potassium beryllium phosphate in Pna2_1 by DFT-r2SCAN → net magnetic moment μ 0.00 μ_B/atom
Ga2AlAsS3 in Cm, (310)-oriented surface by r2SCAN+rVV10 → γ_surf 0.73 J/m²